TiNiAl6 [C2/m], at 2.5 GPa | r²SCAN | unit-cell edge length a: 8.970 Å | b-axis length: 3.884 Å | length of lattice vector c: 7.206 Å | volumetric mass density: 3.851 g cm⁻³ | average nearest-neighbour interatomic distance: 2.603 Å | shortest bond length from Ti to its first coordination sphere: 2.706 Å
LiZrCoPb [P4/nmm] | r²SCAN | volumetric mass density: 8.947 g cm⁻³ | average nearest-neighbour interatomic distance: 2.682 Å
Sr2ZnAsSb [#36] | r²SCAN | E_form: -1.09 eV/atom
cyclohexasulfur (sulfur), under 2 GPa pressure | HSE06+D3 | computed smallest valence-to-conduction band gap at the same k-point: 3.166 eV
TiSOCl6 [#2] | r2SCAN+D3(BJ) | reciprocal of the direction-averaged inverse hole effective mass: 2.540 mₑ
demicheleite-(Br) (bismuth sulfobromide), +3.6% isotropic strain within the (010) plane | rev-vdW-DF2 (remark: doubtful) | reciprocal of the direction-averaged inverse hole effective mass: 1.188 mₑ
Co2CuIn2 [#139] | PBEsol+DMFT | largest screened d-shell local moment in the paramagnetic phase: 0.994 μ_B | maximum equal-time d-shell moment: 1.613 μ_B | m*/m_band: 3.119
YScCS [#186] | HSE06 | computed smallest valence-to-conduction band gap at the same k-point: 1.187 eV
Nb3CoBi [#11] | HSE06 | average volume per atom: 18.2 Å3/atom
FeIr4 [#12], -3% isotropic strain within the (001) plane | r²SCAN | computed bandgap: 0.00 eV
ordered BaSe0.8Te0.2 [#87] | PET-OMat-S (machine-learned potential) | bulk modulus K: 33 GPa
YAgSe2 [#12] | PBEsol (remark: without LO-TO splitting) | highest-frequency Γ mode without LO–TO splitting: 202 cm-1